DFT results

Crystal  Space group  Functional  Remark  Formation energy referenced to the F222 phases of Ga$_{2}$AlSb$_{3}$ and Ga$_{2}$AlAs$_{3}$ [meV/atom]
Ga4Al2SbAs5  C2  HSE06  doubtful: the cell and its end members may not have kept one structure  12.51